TiNiSn (Pnma) | DFT-r2SCAN | calculated fundamental gap including spin–orbit effects: 0.00 eV
InBaGe2Se6 (C2/c) | DFT-HSE06 | calculated fundamental gap including spin–orbit effects: 0.00 eV
Ir3MgCa2 (P63/mmc) | DFT-r2SCAN | calculated fundamental gap including spin–orbit effects: 0.00 eV
Pa2O2Se (P-3m1) | DFT-r2SCAN | calculated fundamental gap including spin–orbit effects: 0.00 eV
Sr2Au7Zn (P-4m2) | DFT-r2SCAN | calculated fundamental gap including spin–orbit effects: 0.00 eV
Sc4Pt2AgZn (R-3m) | DFT-r2SCAN | calculated fundamental gap including spin–orbit effects: 0.00 eV
RuAcSbO (P4/nmm) | DFT-HSE06 | calculated fundamental gap including spin–orbit effects: 0.00 eV
Mn2CeRaO5 (P4/mmm) | r²SCAN+U | calculated fundamental gap including spin–orbit effects: 0.00 eV
Ti3CTe3 (P21/m) | r²SCAN+rVV10 | calculated fundamental gap including spin–orbit effects: 0.00 eV
OsCrO4 (Cmmm) | r²SCAN+U | calculated fundamental gap including spin–orbit effects: 0.00 eV
Ni3IrCu2 (Fddd) | DFT-r2SCAN | calculated fundamental gap including spin–orbit effects: 0.00 eV
Ag4Te3 (Fd-3m) | r²SCAN+rVV10 | calculated fundamental gap including spin–orbit effects: 0.00 eV
Sn2Ag2YLa (P3m1) | DFT-r2SCAN | calculated fundamental gap including spin–orbit effects: 0.00 eV
SnZnCu6 (P-6m2) | DFT-r2SCAN | calculated fundamental gap including spin–orbit effects: 0.00 eV
Zr2TiPtN (P4/mmm) | DFT-r2SCAN | calculated fundamental gap including spin–orbit effects: 0.00 eV
Ni2Zr3Hf (Fmm2) | DFT-r2SCAN | calculated fundamental gap including spin–orbit effects: 0.00 eV
CuPtYSi2 (I-4m2) | DFT-r2SCAN | calculated fundamental gap including spin–orbit effects: 0.00 eV
Y2In3SnTe6 (C2/m) | r²SCAN+rVV10 | calculated fundamental gap including spin–orbit effects: 0.00 eV
Cu9SbAs2S12 (I-42m) | DFT-HSE06 | calculated fundamental gap including spin–orbit effects: 0.62 eV
Cu2Rh5La2Sb (P4/mbm) | DFT-r2SCAN | calculated fundamental gap including spin–orbit effects: 0.00 eV
Au4MgCa (C2/m) | DFT-r2SCAN | calculated fundamental gap including spin–orbit effects: 0.00 eV
Sc5CBi2Sb (P4/mmm) | DFT-r2SCAN | calculated fundamental gap including spin–orbit effects: 0.00 eV
Ag9Ge2O8I (C2/m) | DFT-r2SCAN | calculated fundamental gap including spin–orbit effects: 0.00 eV
CuHf3 (P4/mmm) | DFT-r2SCAN | calculated fundamental gap including spin–orbit effects: 0.00 eV
NpInPb2O8 (Cmmm) | DFT-r2SCAN | calculated fundamental gap including spin–orbit effects: 0.00 eV
La4BiAs3 (Pmmm) | DFT-HSE06 | calculated fundamental gap including spin–orbit effects: 0.00 eV
Pt7Pd2 (P-31m) | DFT-r2SCAN | calculated fundamental gap including spin–orbit effects: 0.00 eV
Sr2PdPt4Ge3 (P-4m2) | DFT-r2SCAN | calculated fundamental gap including spin–orbit effects: 0.00 eV
Hf4MgTe8 (R-3m) | DFT-HSE06 | calculated fundamental gap including spin–orbit effects: 0.00 eV
Bi2AuCa (P4/nmm) | r²SCAN+rVV10 | calculated fundamental gap including spin–orbit effects: 0.00 eV
GaAu2AgTe4 (I-42m) | r²SCAN+rVV10 | calculated fundamental gap including spin–orbit effects: 0.00 eV
W2TaSi6 (C222) | DFT-r2SCAN | calculated fundamental gap including spin–orbit effects: 0.00 eV